Simulation summary

β-Si₃N₄(0001) surface terminated with 6.0 NH₂ and 6.0 NH per nm², band of the scissor of CH2 bonded to C and N (mixed with the antisymmetric deformation of CH3 bonded to N; 2 modes per cell) at the reacting site after the step N-H* + Hf(NEtMe)4 → N-Hf(NEtMe)3* + HNEtMe, cell area 1.5 nm² by r2SCAN+rVV10 (remark: not checked against measurements; the product may have lower forms) → infrared intensity (per cell, field normal to the surface) 0.8 km/mol
As substituting for Si at the Σ9 (221)[1-10] symmetric tilt grain boundary in diamond-cubic Si, substituting on the most open Si site, charge 0, one solute atom per 1.33 nm² by r²SCAN (remark: not checked against measurements; a carrier is delocalized, so it depends on the cell's size) → segregation energy from a substitutional site in bulk Si (negative if bound) -0.10 eV
hexagonal La₂O₃ (P-3m1, no. 164), H-Zr pair (Hᵢ–Zr_La), charge 0, C1 but nearly Cs symmetry, local vibrational mode: the 3rd highest of 5 by r²SCAN (remark: the structure may be metastable in r2SCAN) → isotope shift of the harmonic wavenumber (D in place of the defect's H) -197.4 cm-1, harmonic H/D wavenumber ratio (D in place of the defect's H) 1.318
In-Ga-Zn oxide (amorphous, 2:3:1 metal atomic ratio), Ga atom (neighbours O at 1.80, 1.81 and 1.93 Å; H at 1.65 Å; nearest metal Ga at 3.01 Å; 1.65 Å from the defect) at an O vacancy holding one H (charge +1; as H on metal; the missing O was bonded to 1 In, 2 Ga and 1 Zn; nearest metals Ga at 1.8 Å, Zn at 2.2 Å, In at 2.4 Å, Ga at 3.1 Å and Zn at 3.5 Å) by LAK on r2SCAN geometries (remark: such values missed their lab check; a learned potential made the glass; includes a lasting rearrangement of the glass) → quadrupole coupling C_Q of ⁷¹Ga -29.7 MHz, field-gradient asymmetry η 0.38
interstitial H near the interface of SiO2 on the polar faces of 4H-SiC, 2.4 Å into the 4H-SiC from interface 2, the C face, (000-1), of 4H-SiC against SiO2, bonded to 1 C + 1 Si at charge +1, bonded to 1 C at charge -1, Fermi level at the VBM of 4H-SiC, against H2 molecules by r²SCAN (remark: one site in one model; involves a charge that breaks a bond of the interface's own; not checked against measurements) → formation energy (charge 0) 0.28 eV, formation energy (charge -1) 1.99 eV
RuCp2 adsorbed on fluorinated bixbyite Y2O3(111), with 9.3 F per nm², adsorbed without dissociation, 0.52/nm² by RPBE-D3//r2SCAN+rVV10 (remark: not checked against measurements; one of several forms of this termination) → adsorption energy (negative if bound) -0.48 eV
amorphous In-Zn-O with In:Zn = 1:2, O atom (bonded to 1 In and 3 Zn; 3.55 Å from the defect) at an O vacancy holding one H (charge -1; as H on metal; the missing O was bonded to 4 Zn; nearest metals Zn at 1.8 Å, Zn at 1.8 Å, Zn at 2.0 Å, Zn at 2.1 Å and Zn at 2.9 Å) by LAK on r2SCAN geometries (remark: such values missed their lab check; a learned potential made the glass; it may ionize in a larger cell; metals trap two of the electrons, and in HSE06 such forms are almost never as stable as charge +1) → quadrupole coupling C_Q of ¹⁷O -0.96 MHz
sapphire (Al₂O₃), Te-on-O substitution, M_tot = 1 μ_B at q = +5, M_tot = 0 μ_B at q = +4, metastable state at q = +4 by r²SCAN (remark: it has rearranged away from the named sites; an unsure charge correction; such values missed their lab check) → emission width at 0 K (electron capture at charge +5) 0.62 eV